DFT results

formula, symmetry, method, result
Zr2SiP3, P-4m2, r²SCAN, volume 16.9 Å³ per atom
potassium arsenide (K2As), R-3m, r2SCAN+rVV10 shifted to the HSE06 gap, computed absorption onset energy minus bandgap 0.15 eV; direct absorption edge (α = 10 μm⁻¹) 2.17 eV; optical absorption coefficient for vertical transitions at a wavelength of 589 nm 9.0 per μm; ideal solar cell efficiency for a 0.5 μm thick absorber with direct absorption only 14.6 %
Cs2PuI4Br2, C2/m, r2SCAN+rVV10, computed band-gap energy 0.74 eV
sodium vanadium oxide (Na4V2O7), C2/m, r²SCAN, volume 14.0 Å³ per atom
chromium tin selenide (Cr4SnSe8), F-43m, r²SCAN, bulk modulus K 51 GPa
sodium lithium cadmium fluoride (NaLiCdF4), Imma, r2SCAN + SOC, r2SCAN Eg w/ SOC 4.84 eV
niobium germanide (Nb3Ge2), P4/mbm, r²SCAN, resistivity–mean free path product along the worst axis 24.5 ×10⁻¹⁶ Ω m²
C9H12OS5, P-1, r2SCAN+rVV10, shear modulus of elasticity 6.5 GPa; elastic modulus (E) 16.7 GPa; ν 0.27; calculated density 1.68 g cm⁻³; bulk modulus under hydrostatic loading 11.7 GPa; AU 2.5